1. β-Ga$_2$O$_3$ (No. 12), N–Li complex (N$_{\mathrm{O}}$–Li$_{\mathrm{Ga}}$): r2SCAN meta-GGA pairing energy (isolated defects minus complex) for Li$_{\mathrm{Ga}}^{+}$ + N$_{\mathrm{O}}^{2+}$ → (Li$_{\mathrm{Ga}}$-N$_{\mathrm{O}}$)$^{3+}$ 3.71 eV, pairing energy (isolated defects minus complex) for Li$_{\mathrm{Ga}}^{0}$ + N$_{\mathrm{O}}^{2+}$ → (Li$_{\mathrm{Ga}}$-N$_{\mathrm{O}}$)$^{2+}$ 3.03 eV, pairing energy (isolated defects minus complex) for Li$_{\mathrm{Ga}}^{0}$ + N$_{\mathrm{O}}^{+}$ → (Li$_{\mathrm{Ga}}$-N$_{\mathrm{O}}$)$^{+}$ 2.32 eV, pairing energy (isolated defects minus complex) for Li$_{\mathrm{Ga}}^{-}$ + N$_{\mathrm{O}}^{+}$ → (Li$_{\mathrm{Ga}}$-N$_{\mathrm{O}}$)$^{0}$ 1.55 eV, pairing energy (isolated defects minus complex) for Li$_{\mathrm{Ga}}^{2-}$ + N$_{\mathrm{O}}^{0}$ → (Li$_{\mathrm{Ga}}$-N$_{\mathrm{O}}$)$^{2-}$ -0.27 eV, pairing energy (isolated defects minus complex) for Li$_{\mathrm{Ga}}^{2-}$ + N$_{\mathrm{O}}^{-}$ → (Li$_{\mathrm{Ga}}$-N$_{\mathrm{O}}$)$^{3-}$ -1.54 eV
2. rutile GeO$_2$ (No. 136), oxygen divacancy (V$_{\mathrm{O}}$–V$_{\mathrm{O}}$): r2SCAN meta-GGA pairing energy (isolated defects minus complex) for V$_{\mathrm{O}}^{0}$ + V$_{\mathrm{O}}^{2+}$ → (V$_{\mathrm{O}}$-V$_{\mathrm{O}}$)$^{2+}$ 1.95 eV, pairing energy (isolated defects minus complex) for V$_{\mathrm{O}}^{0}$ + V$_{\mathrm{O}}^{+}$ → (V$_{\mathrm{O}}$-V$_{\mathrm{O}}$)$^{+}$ 1.62 eV, pairing energy (isolated defects minus complex) for V$_{\mathrm{O}}^{0}$ + V$_{\mathrm{O}}^{0}$ → (V$_{\mathrm{O}}$-V$_{\mathrm{O}}$)$^{0}$ 1.15 eV
3. monoclinic HfO2 (P21/c), Sn on Hf's site next to Ta on Hf's site: PBE0 (remark: some electrons of Sn_Hf–Ta_Hf(-3) may be the host's own) pairing energy (isolated defects minus complex) for Sn$_{\mathrm{Hf}}^{2-}$ + Ta$_{\mathrm{Hf}}^{-}$ → (Sn$_{\mathrm{Hf}}$-Ta$_{\mathrm{Hf}}$)$^{3-}$ -0.21 eV
4. hexagonal La$_2$O$_3$, Si–Hf complex (Si$_{\mathrm{La}}$–Hf$_{\mathrm{La}}$): HSE06 hybrid DFT pairing energy (isolated defects minus complex) for Fermi level in the middle of the gap 0.34 eV
5. wurtzite AlN (No. 186), vacancy–C complex (V$_{\mathrm{N}}$–C$_{\mathrm{N}}$): PBE0 pairing energy (isolated defects minus complex) for C$_{\mathrm{N}}^{0}$ + V$_{\mathrm{N}}^{3+}$ → (C$_{\mathrm{N}}$-V$_{\mathrm{N}}$)$^{3+}$ 0.39 eV, pairing energy (isolated defects minus complex) for C$_{\mathrm{N}}^{0}$ + V$_{\mathrm{N}}^{2+}$ → (C$_{\mathrm{N}}$-V$_{\mathrm{N}}$)$^{2+}$ 1.08 eV, pairing energy (isolated defects minus complex) for C$_{\mathrm{N}}^{0}$ + V$_{\mathrm{N}}^{+}$ → (C$_{\mathrm{N}}$-V$_{\mathrm{N}}$)$^{+}$ 0.58 eV, pairing energy (isolated defects minus complex) for C$_{\mathrm{N}}^{-}$ + V$_{\mathrm{N}}^{+}$ → (C$_{\mathrm{N}}$-V$_{\mathrm{N}}$)$^{0}$ 0.77 eV, pairing energy (isolated defects minus complex) for C$_{\mathrm{N}}^{-}$ + V$_{\mathrm{N}}^{0}$ → (C$_{\mathrm{N}}$-V$_{\mathrm{N}}$)$^{-}$ 0.33 eV, pairing energy (isolated defects minus complex) for C$_{\mathrm{N}}^{-}$ + V$_{\mathrm{N}}^{-}$ → (C$_{\mathrm{N}}$-V$_{\mathrm{N}}$)$^{2-}$ -0.07 eV
6. α-Al$_2$O$_3$, Zr–La complex (Zr$_{\mathrm{Al}}$–La$_{\mathrm{Al}}$): PBE0 pairing energy (isolated defects minus complex) for La$_{\mathrm{Al}}^{2+}$ + Zr$_{\mathrm{Al}}^{+}$ → (La$_{\mathrm{Al}}$-Zr$_{\mathrm{Al}}$)$^{3+}$ -0.23 eV, pairing energy (isolated defects minus complex) for La$_{\mathrm{Al}}^{+}$ + Zr$_{\mathrm{Al}}^{+}$ → (La$_{\mathrm{Al}}$-Zr$_{\mathrm{Al}}$)$^{2+}$ 0.06 eV, pairing energy (isolated defects minus complex) for La$_{\mathrm{Al}}^{0}$ + Zr$_{\mathrm{Al}}^{+}$ → (La$_{\mathrm{Al}}$-Zr$_{\mathrm{Al}}$)$^{+}$ 0.37 eV, pairing energy (isolated defects minus complex) for La$_{\mathrm{Al}}^{0}$ + Zr$_{\mathrm{Al}}^{0}$ → (La$_{\mathrm{Al}}$-Zr$_{\mathrm{Al}}$)$^{0}$ 0.38 eV, pairing energy (isolated defects minus complex) for La$_{\mathrm{Al}}^{0}$ + Zr$_{\mathrm{Al}}^{-}$ → (La$_{\mathrm{Al}}$-Zr$_{\mathrm{Al}}$)$^{-}$ 0.75 eV
7. HfSiO$_4$ (No. 141), Ti–P complex (Ti$_{\mathrm{Hf}}$–P$_{\mathrm{Si}}$): PBE0 pairing energy (isolated defects minus complex) for P$_{\mathrm{Si}}^{+}$ + Ti$_{\mathrm{Hf}}^{0}$ → (P$_{\mathrm{Si}}$-Ti$_{\mathrm{Hf}}$)$^{+}$ 0.12 eV, pairing energy (isolated defects minus complex) for P$_{\mathrm{Si}}^{+}$ + Ti$_{\mathrm{Hf}}^{-}$ → (P$_{\mathrm{Si}}$-Ti$_{\mathrm{Hf}}$)$^{0}$ 0.55 eV, pairing energy (isolated defects minus complex) for P$_{\mathrm{Si}}^{+}$ + Ti$_{\mathrm{Hf}}^{2-}$ → (P$_{\mathrm{Si}}$-Ti$_{\mathrm{Hf}}$)$^{-}$ 1.02 eV, pairing energy (isolated defects minus complex) for P$_{\mathrm{Si}}^{-}$ + Ti$_{\mathrm{Hf}}^{-}$ → (P$_{\mathrm{Si}}$-Ti$_{\mathrm{Hf}}$)$^{2-}$ 0.14 eV, pairing energy (isolated defects minus complex) for P$_{\mathrm{Si}}^{-}$ + Ti$_{\mathrm{Hf}}^{2-}$ → (P$_{\mathrm{Si}}$-Ti$_{\mathrm{Hf}}$)$^{3-}$ 0.10 eV
8. cubic In$_2$O$_3$, Ga–C complex (Ga$_{\mathrm{In}}$–C$_{\mathrm{O}}$): HSE06 hybrid DFT pairing energy (isolated defects minus complex) for Fermi level at the conduction band minimum 1.16 eV, pairing energy (isolated defects minus complex) for neutral defects 1.16 eV
9. beta-Si$_3$N$_4$, H–vacancy complex (H$_{\mathrm{i}}$–V$_{\mathrm{N}}$): HSE06 hybrid DFT (remark: the host may rearrange around v_N–H_i(0)) pairing energy (isolated defects minus complex) for V$_{\mathrm{N}}^{-}$ + H$_{\mathrm{i}}^{+}$ → (V$_{\mathrm{N}}$-H$_{\mathrm{i}}$)$^{0}$ 2.74 eV
10. alpha-quartz SiO2 (P3221), B on Si's site next to Ga on Si's site: HSE06 hybrid DFT pairing energy (isolated defects minus complex) for Fermi level in the middle of the gap -0.99 eV, pairing energy (isolated defects minus complex) for Fermi level at the conduction band minimum -0.99 eV
11. B3 AlAs, vacancy–Si complex (V$_{\mathrm{As}}$–Si$_{\mathrm{Al}}$): HSE06 hybrid DFT (remark: Si_Al–v_As can rearrange into a lower defect) pairing energy (isolated defects minus complex) for Fermi level at the valence band maximum -0.75 eV, pairing energy (isolated defects minus complex) for Fermi level in the middle of the gap 0.18 eV, pairing energy (isolated defects minus complex) for Fermi level at the conduction band minimum 1.19 eV, pairing energy (isolated defects minus complex) for neutral defects 1.56 eV
12. HfZrO$_4$ (No. 7), Sc–Al complex (Sc$_{\mathrm{Hf}}$–Al$_{\mathrm{Zr}}$), ordered arrangement of the alloy atoms: HSE06 hybrid DFT (remark: Al_Zr–Sc_Hf can rearrange into a lower defect) pairing energy (isolated defects minus complex) for Fermi level in the middle of the gap -0.07 eV, pairing energy (isolated defects minus complex) for Fermi level at the conduction band minimum -0.07 eV